Computed values

* clean amorphous HfO2, reaction [C6H5N]H* + Ru(EtCp)2 → [C6H5N]Ru(EtCp)* + EtCpH (Ru(EtCp)2 = bis(ethylcyclopentadienyl)ruthenium) at a full inhibitor layer of aniline (bound by aniline → C6H6N* + H*; 1.7 per nm²), 1.19 nm² surface unit cell: r²SCAN+rVV10 (remark: one patch of a glass that a learned potential made) transition-state Bader charge of the reacting N atom -1.29 e, transition-state Bader charge of the reacting H atom 0.29 e, transition-state Bader charge of the reacting Ru atom 0.77 e, transition-state Bader charge of the reacting C atom -0.17 e
* clean TiN(100), reaction [C7H8N]* + MoO2Cl2 → Cl* + [C7H8N]MoO2Cl at a full inhibitor layer of p-toluidine (bound by toluidine → C7H8N* + ½ H2; 5.6 per nm²), 1.78 nm² slab cell, gas phase at 10 Pa: transition-state theory on rev-vdW-DF2//r²SCAN+rVV10 (remark: not checked against measurements; from a constrained structure, not a true saddle; other bonds change too; the top may be a constrained point on the way into the layer; with estimated vibrations) decadic logarithm of the rate coefficient in s⁻¹ for reaction out of the adsorbed state at 400 °C -28.4
* amorphous SiO2 with 4.1 OH per nm², reaction O-[C10H23Si]* + MoO2Cl2 → O-MoOCl2(O[C10H23Si])* at a full inhibitor layer of (dimethylamino)dimethyl(octyl)silane (bound by SiMe2(nOct)(NMe2) + H* → SiC10H23* + C2H7N; 2.8 per nm²), 1.45 nm² cell: r²SCAN+rVV10 (remark: not checked against measurements; one patch of a glass that a learned potential made; the slab has a lower form) adsorbed-product state energy with respect to the isolated reactants -0.24 eV
* clean tungsten (110) surface, reaction WF6 → WF5* + F* at a full inhibitor layer of acetic acid (bound by AcOH → C2H3O2* + ½ H2; 7.4 per nm²), 1.48 nm² surface unit cell: r²SCAN+rVV10 (remark: not checked against measurements; the inhibitors move aside, over an unknown barrier) adsorbed-product state energy with respect to the isolated reactants -0.01 eV